Simulation summary

When a surface Zr atom (bonded to 6 O, and to O of the adsorbate; 0.8 Å below the adsorbate-free surface's top heavy atom; one of 2 alike) beside intact adsorbed acetic acid on bare monoclinic ZrO2(-111) (coverage 0.75 per nm²) is calculated with PBEsol ΔSCF on r2SCAN+rVV10 geometries (remark: its lab check passed, but had no case like this; its calibration, in a metal, may not carry over; at best metastable, as a reacted form is lower; less sure for a transition metal in a compound), the Zr 3d5/2 XPS peak position on a binding-energy scale zeroed at the adsorbate-free surface's vacuum level and calibrated with one measured line is 186.34 eV. We ran PBEsol ΔSCF on r2SCAN+rVV10 geometries on a Zr atom (bonded to 4 Br, and to 2 O of the surface) of intact adsorbed ZrBr4 on α-cristobalite SiO2(101) with 4.9 single silanols per nm² (coverage 0.61 per nm²) (remark: its lab check passed, but had no case like this; its calibration, in a metal, may not carry over; less sure for a transition metal in a compound) and found that its Zr 3d5/2 XPS peak position on a binding-energy scale zeroed at the adsorbate-free surface's vacuum level and calibrated with one measured line is 187.84 eV.